formula, symmetry, case, theory, ¹³C Fermi contact term a [MHz], axial component b of the carbon-13 hyperfine tensor (A∥ = a + 2b) [MHz], Voronoi spin population of the atom [electrons]
4H-SiC, P63mc, "defect pair of substitutional Ga on the Si site and substitutional Ga on the Si site (GaSi–GaSi), 4H polytype, charge -1, spin 1/2, on the hexagonal site of Si and the hexagonal site of Si, about Cs symmetry, nucleus: C with 3 Si at 1.85 to 1.87 Å and 1 Ga at 2.03 Å, 3.14 Å from the atom with the most spin, mean of 2 alike", DD-PBE0 on HSE06 geometries, 16.6, 12.4, 0.122